Simulation summary

Crystal & Symmetry & System & Method & Remark & Result \\
\hline
aluminum nitride (AlN) & - & Ga-Ti pair (Ga$_{\mathrm{Al}}$–Ti$_{\mathrm{Al}}$), charge 0, spin 1/2, about C1 symmetry, nucleus: Ga with 4 N at 1.93 to 1.96 Å, part of the defect, 3.19 Å from the atom with the most spin & DD-PBE0 on HSE06 geometries & the isotropic part lacks core polarization & isotropic hyperfine parameter a(⁶⁹Ga) 56.7 MHz; b(⁶⁹Ga) (axial hf term, A∥ = a + 2b) 3.10 MHz \\
GaSb & F-43m & C on Sb's site at the Ga core of the 90° Shockley partial, Burgers vector 1/6⟨112⟩, line along ⟨110⟩, glide plane (111), core structure: glide set, with the double-period reconstruction, one defect per 17.3 Å of line & HSE06 on r2SCAN geometries & the same calculation in r2SCAN missed its lab check in Si; includes the potential of a charged line, which depends on the cell; an electronic state is unsure & segregation energy to the dislocation for charge state -1, sign chosen so that positive means attraction 0.21 eV \\
bond scission in Ta(CH$_{3}$)$_{3}$Cl$_{2}$* to give Ta(CH$_{3}$)$_{2}$Cl$_{2}$* and CH$_{3}$* on Al-terminated Al$_{3}$Ta(110) with a pre-existing Ta adlayer of 17.9 atoms per nm² & - & 1.4 nm² surface supercell & rev-vdW-DF2 & DFT didn't follow the whole path; further bonds break past the saddle & d$_{TS}$(Ta-C), breaking bond 3.06 Å; TS imaginary mode frequency with a frozen slab (absolute value) 50 cm-1; net QTAIM charge on the adsorbate in the transition state -1.89 e; E$_{ZPE}$(TS) − E$_{ZPE}$(IS) -0.01 eV \\
clean α-Al$_{2}$O$_{3}$(1$\bar{1}$02) surface & - & ordered monolayer of the phosphonic acid C18H39O3P (R-PO(OH)2 → RPO3H* + H*, R = octadecyl, H* on a surface anion) & rev-vdW-DF2 & this kind of calculation missed its lab check; at one density or more, protons moved, so the layer isn't quite the equation's product & grafting density σ with the lower energy per molecule (tested at 2.74 and 4.11) 4.11 molecules/nm² \\